First-principles data

Na3Ag2AuC6 (C2/m)
functional: SOGGA11
volume: 22.3 Å^3/atom